DFT results

Calculations on PtRhSe4 (space group P2/m) with r²SCAN+rVV10 yield a formation energy of -0.47 eV per atom.
With r2SCAN meta-GGA, we obtain for the (100) surface of bodieite (Bi2(SO4)(TeO3)2) (top layer O, then O and Bi) a calculated gap at face of 3.64 eV.